Computed values

DFT (PBEsol) gives Ru₄LaGdSi₄ in Cmmm (+0.5% biaxial strain in the (010) plane) a unit-cell edge length a of 5.935 Å, a length of lattice vector b of 9.640 Å, a lattice parameter c of 5.933 Å, a density ρ of 7.953 g/cm³, an average distance from each atom to its closest neighbor of 2.536 Å and a shortest center-to-vertex distance in the Ru coordination polyhedron of 2.369 Å.
PBE+D3(BJ) predicts that Mo₄SSe₆Te in Pm (+1.5% uniaxial strain along [010]) has a unit-cell edge length a of 5.671 Å, a length of lattice vector b of 3.338 Å, a lattice parameter c of 12.79 Å, a density ρ of 6.979 g/cm³, an average distance from each atom to its closest neighbor of 2.510 Å and a shortest center-to-vertex distance in the S coordination polyhedron of 2.394 Å.
In experiments on unstrained FeCl2 (lawrencite, R-3m), the density is 3.16 g/cm³ (specific gravity). DFT (PBE) predicts that FeCl2 in P42/mnm (-2.4% biaxial strain in the (001) plane) (remark: not the ground state) has a unit-cell edge length a of 5.803 Å, a lattice parameter c of 3.659 Å, a density ρ of 3.417 g/cm³, an average distance from each atom to its closest neighbor of 2.456 Å, a shortest center-to-vertex distance in the Cl coordination polyhedron of 2.456 Å and a longest Cl bond length in the first coordination shell of 2.465 Å.
In the lab, unstrained NiO (NaCl type, rhombohedrally distorted, R-3m) shows a = 4.18 Å. In the lab, unstrained NiO (trigonal, R-3m) shows a density of 6.79 g/cm³ (296 K, X-ray density). DFT (PBEsol) predicts that NiO in R3̄m (+3% biaxial strain in the (0001) plane) has a unit-cell edge length a of 3.013 Å, a lattice parameter c of 6.821 Å, a density ρ of 6.937 g/cm³, an average distance from each atom to its closest neighbor of 2.078 Å, a shortest center-to-vertex distance in the Ni coordination polyhedron of 2.078 Å and a longest Ni bond length in the first coordination shell of 2.078 Å.
DFT (PBEsol) predicts that Mo₃Zr₃Si₂ in R32 (+1% biaxial strain in the (0001) plane) has a unit-cell edge length a of 7.317 Å, a lattice parameter c of 8.691 Å, a density ρ of 7.636 g/cm³, an average distance from each atom to its closest neighbor of 2.611 Å, a shortest center-to-vertex distance in the Mo coordination polyhedron of 2.561 Å and a longest Mo bond length in the first coordination shell of 3.185 Å.
PBE+D3(BJ) gives HfSeTe in P3m1 (+1.5% uniaxial strain along [1-100]) a unit-cell edge length a of 3.833 Å, a lattice parameter c of 6.357 Å, a density ρ of 7.975 g/cm³, an average distance from each atom to its closest neighbor of 2.733 Å, a shortest center-to-vertex distance in the Te coordination polyhedron of 2.880 Å and a longest Te bond length in the first coordination shell of 2.890 Å.
DFT (PBEsol) gives Cd₃Mg₃S₄Se₂ in Cm a unit-cell edge length a of 12.63 Å, a length of lattice vector b of 3.810 Å, a lattice parameter c of 10.78 Å, a density ρ of 4.926 g/cm³, an average distance from each atom to its closest neighbor of 2.643 Å and a cell angle beta (conventional cell) of 115.2 °.
r2SCAN meta-GGA predicts that Si₂GeSn in R3m has a unit-cell edge length a of 4.089 Å, a lattice parameter c of 20.08 Å, a density ρ of 4.240 g/cm³, an average distance from each atom to its closest neighbor of 2.456 Å, a shortest center-to-vertex distance in the Si coordination polyhedron of 2.402 Å and a longest Si bond length in the first coordination shell of 2.600 Å.
DFT (PBE) gives BaSrTi2O6 in Amm2 (-3% biaxial strain in the (001) plane) a unit-cell edge length a of 3.837 Å, a length of lattice vector b of 7.677 Å, a lattice parameter c of 9.164 Å, a density ρ of 5.125 g/cm³, an average distance from each atom to its closest neighbor of 2.024 Å and a shortest center-to-vertex distance in the Ba coordination polyhedron of 2.687 Å.
DFT (PBE) gives Er5CoSn3 in P63/mcm a unit-cell edge length a of 9.018 Å and a lattice parameter c of 6.489 Å.
As measured, unstrained GaSb (zincblende, F-43m) has a density of 5.62 g/cm³. DFT (PBEsol) predicts that GaSb in I4̄m2 (-1.5% uniaxial strain along [110]) has a unit-cell edge length a of 5.424 Å, a lattice parameter c of 3.080 Å, a density ρ of 7.021 g/cm³, an average distance from each atom to its closest neighbor of 2.819 Å, a shortest center-to-vertex distance in the Sb coordination polyhedron of 2.819 Å and a longest Sb bond length in the first coordination shell of 3.080 Å.
As measured, ZrN (Fm-3m) has a = 4.585 Å (fcc metal lattice, 298 K) and a density of 7.09 g/cm³ (fcc). DFT (PBEsol) predicts that rocksalt ZrN has a unit-cell edge length a of 4.554 Å, a density ρ of 7.403 g/cm³, an average distance from each atom to its closest neighbor of 2.277 Å, a shortest center-to-vertex distance in the Zr coordination polyhedron of 2.277 Å and a longest Zr bond length in the first coordination shell of 2.277 Å.
DFT (PBEsol) gives Bi₄GaIn₃ in Pmm2 (+2.4% biaxial strain in the (100) plane) a unit-cell edge length a of 4.703 Å, a length of lattice vector b of 9.906 Å, a lattice parameter c of 4.943 Å, a density ρ of 9.015 g/cm³, an average distance from each atom to its closest neighbor of 3.066 Å and a shortest center-to-vertex distance in the Bi coordination polyhedron of 3.035 Å.
DFT (PBE) gives Sc5Ga2N7 in R-3m (+1.5% biaxial strain in the (0001) plane) a unit-cell edge length a of 3.213 Å, a lattice parameter c of 53.00 Å, a density ρ of 4.858 g/cm³, an average distance from each atom to its closest neighbor of 2.235 Å, a shortest center-to-vertex distance in the N coordination polyhedron of 2.206 Å and a longest N bond length in the first coordination shell of 2.269 Å.
DFT (PBEsol) predicts that AlIn₅P₅As in P3m1 has a unit-cell edge length a of 4.131 Å, a lattice parameter c of 20.26 Å, a density ρ of 4.609 g/cm³, an average distance from each atom to its closest neighbor of 2.505 Å, a shortest center-to-vertex distance in the In coordination polyhedron of 2.536 Å and a longest In bond length in the first coordination shell of 2.620 Å.
PBE+U predicts that V₂Be₂GeO₇ in P4̄2₁m has a unit-cell edge length a of 7.383 Å and a lattice parameter c of 4.719 Å.
r2SCAN meta-GGA gives PbAl₂BaO₆ in P4/mmm (at 1.5 GPa) a unit-cell edge length a of 3.844 Å, a lattice parameter c of 7.480 Å, a density ρ of 7.430 g/cm³, an average distance from each atom to its closest neighbor of 2.039 Å and an average distance from the Ba site to its 12 nearest neighbors of 2.766 Å.
As measured, SnO (P4/nmm) has a = 3.79, c = 4.83 Å (romarchite) and a density of 6.446 g/cm³ (tetragonal, 273 K). PBE+D3(BJ) predicts that α-SnO in P4/nmm has a unit-cell edge length a of 3.838 Å, a lattice parameter c of 4.747 Å, a density ρ of 6.397 g/cm³, an average distance from each atom to its closest neighbor of 2.243 Å, a shortest center-to-vertex distance in the O coordination polyhedron of 2.243 Å and a longest O bond length in the first coordination shell of 2.243 Å.
DFT (PBE) gives Cd₃MgS₄ in Amm2 (-1.5% uniaxial strain along [001]) a unit-cell edge length a of 4.174 Å, a length of lattice vector b of 8.339 Å, a lattice parameter c of 11.53 Å, a density ρ of 4.054 g/cm³, an average distance from each atom to its closest neighbor of 2.512 Å and a shortest center-to-vertex distance in the Mg coordination polyhedron of 2.476 Å.
r2SCAN meta-GGA gives Nb₂Ti₄C₃N₃ in Pm a unit-cell edge length a of 5.326 Å, a length of lattice vector b of 3.064 Å, a lattice parameter c of 7.545 Å, a density ρ of 6.140 g/cm³, an average distance from each atom to its closest neighbor of 2.145 Å and a cell angle beta (conventional cell) of 90.19 °.
PBE+U predicts that Cr₂Ti₂SrO₉ in Pmmn has a unit-cell edge length a of 3.893 Å, a length of lattice vector b of 14.32 Å and a lattice parameter c of 6.268 Å.
DFT-LDA gives InAuPd₂ in Fm3̄m (at 2.5 GPa) a unit-cell edge length a of 6.313 Å, a density ρ of 13.85 g/cm³, an average distance from each atom to its closest neighbor of 2.734 Å, a shortest center-to-vertex distance in the In coordination polyhedron of 2.734 Å, a longest In bond length in the first coordination shell of 2.734 Å and a volume change of -1.311 %.
DFT (PBE) gives Sn₂Cu₂AgNi₃ in Cmmm (+1.6% biaxial strain in the (100) plane) a unit-cell edge length a of 7.780 Å, a length of lattice vector b of 14.90 Å, a lattice parameter c of 4.040 Å, a density ρ of 9.193 g/cm³, an average distance from each atom to its closest neighbor of 2.637 Å and a shortest center-to-vertex distance in the Sn coordination polyhedron of 2.611 Å.
DFT (PBE) predicts that SnGe₆Pb in Pm has a unit-cell edge length a of 7.404 Å, a length of lattice vector b of 4.267 Å, a lattice parameter c of 7.451 Å, a density ρ of 5.699 g/cm³, an average distance from each atom to its closest neighbor of 2.559 Å and a cell angle beta (conventional cell) of 109.5 °.